tetragonal diiron boride (001) on top of cubic zirconium nitride (100) by r²SCAN+rVV10 -> work of separation 2.88 J m-2, shortest distance across the interface 1.53 Å, contact potential difference 3.35 eV
P4/nmm SnO(001) on I-43d Bi4Ge3O12(100) by r²SCAN+rVV10 -> work of separation 0.516 J m-2, shortest distance across the interface 2.04 Å, interfacial dipole energy -0.979 eV
iron(110)/N-ended ε-TaN-structured tantalum nitride (11−21) interface by r²SCAN+rVV10 -> work of separation 3.38 J m-2, adhesion work (no more than twice the surface energy of the metal) 3.38 J m-2, contact angle 79.1 deg, separation between the metal and substrate slabs 1.43 Å
I-42m Zr3GeO8(101) on F-43m CdTe(110) by r²SCAN+rVV10 -> work of separation 0.713 J m-2, shortest distance across the interface 2.21 Å
orthorhombic Sr2PdO3(001) on top of rhombohedral alumina(0001) by r²SCAN+rVV10 -> work of separation 2.28 J m-2, shortest distance across the interface 1.79 Å, interfacial dipole energy -2.54 eV
orthorhombic strontium hafnate (001) on top of tetragonal copper indium diselenide (110) by r²SCAN+rVV10 -> work of separation 1.10 J m-2, shortest distance across the interface 1.96 Å, interfacial dipole energy -1.08 eV
tetragonal lanthanum oxychloride (001) on top of orthorhombic antimony selenide (101) by r²SCAN+rVV10 -> work of separation 0.226 J m-2, shortest distance across the interface 3.27 Å, interfacial dipole energy 0.401 eV
cubic dititanium carbide (110) on top of cubic barium zirconate (110), lattice match 2 by r²SCAN+rVV10 (remark: this method failed a lab check: work of separation) -> work of separation 3.47 J m-2
Im-3m Ta(111) on P4/mbm YB4(100) by r²SCAN+rVV10 -> work of separation 3.41 J m-2, shortest distance across the interface 2.32 Å, contact potential difference 0.224 eV
cubic magnesium sulfide (100) on top of tetragonal Ca2ZnN2(001), lattice match 2 by r²SCAN+rVV10 -> work of separation 0.565 J m-2, shortest distance across the interface 2.06 Å, interfacial dipole energy 1.19 eV
Fm-3m SrS(100) on Pnma SrCaSn(001) by r²SCAN+rVV10 -> work of separation 0.672 J m-2, shortest distance across the interface 2.92 Å, interfacial dipole energy -0.675 eV
cubic strontium fluoride (110) on top of monoclinic zirconium trisulfide (001), lattice match 2 by r²SCAN+rVV10 -> work of separation 0.256 J m-2, shortest distance across the interface 3.17 Å, interfacial dipole energy -0.149 eV
cubic silicon(100) on top of t-HfO2(001) by r²SCAN+rVV10 -> work of separation 1.36 J m-2, shortest distance across the interface 1.71 Å, interfacial dipole energy 0.497 eV
niobium(110)/magnesium oxide (001) interface by r²SCAN+rVV10 (remark: this method failed a lab check: a work of adhesion's change between two substrates) -> work of separation 0.830 J m-2, adhesion work (no more than twice the surface energy of the metal) 0.829 J m-2, contact angle 132 deg
cubic barium selenide (100) on top of half-Heusler yttrium platinum antimonide (100) by r²SCAN+rVV10 -> work of separation 1.19 J m-2, shortest distance across the interface 2.96 Å, interfacial dipole energy -1.76 eV
F-43m BeTe(110) on F-43m GaAs(110) by r²SCAN+rVV10 -> work of separation 1.41 J m-2, shortest distance across the interface 2.22 Å, interfacial dipole energy -0.102 eV